DFT results

1. 2H-silicon carbide (P6$_3$mc): DFT-PBE electron effective mass 0.36 electron masses; vs experimental value: SiC (α, P63mc): electron mass 0.6 m_e (averaged effective mass)